Within PBE0-D3(BJ)//ωB97X-D3(BJ), the gas-phase dissociation TiCp2Cl2 → TiCp2Cl + Cl (remark: not checked against measurements) is found to have a bond dissociation energy at 0 K of 3.08 eV.